DFT results

With MACE-MPA-0 (machine-learned potential), we obtain for V<sub>Mo</sub><sup>×</sup> in alpha-MoSi<sub>2</sub> (27-atom supercell, Mo-rich conditions) a ΔE<sub>f</sub> of 3.13 eV.
Calculations on V<sub>Al</sub><sup>×</sup> in RuAl (space group R-3m, no. 166) (32-atom supercell at -1.5% equibiaxial strain parallel to (111), Ru-rich growth conditions) with PBE (remark: doubtful: it includes the strain energy of another functional's geometry) yield a ΔE<sub>f</sub> of 2.65 eV.
With PBEsol, we obtain for V<sub>Mo</sub><sup>×</sup> in A15 Mo<sub>3</sub>Os (32-atom supercell, Os-rich conditions) a ΔE<sub>f</sub> of 2.63 eV.
With MACE-MPA-0 (machine-learned potential), we obtain for a neutral Se vacancy (next to 2 Al and 1 Ga) in a sheet of Al2InGaSe4 (32-atom cell, from the pure elements) a ΔE<sub>f</sub> of 3.10 eV.